Computed values

1. Mo₄Se₅Te₃ (Pm, No. 6), biaxially strained by -0.5% in the (001) plane: r2SCAN+D3(BJ)-ATM volume 22.6 Å³ per atom
2. titanium orthosilicate (TiSiO₄) (I4₁md, No. 109), at 1.5 GPa: PET-OMat-S (machine-learned potential) volume 9.3 Å³ per atom
3. K2TaNbO6 (Amm2): SevenNet-0 (machine-learned potential) volume 13.4 Å³ per atom
4. Cr₅Te₈ (P-3m1, No. 164), biaxially strained by -1% in the (0001) plane: PET-OMat-S (machine-learned potential) volume 24.9 Å³ per atom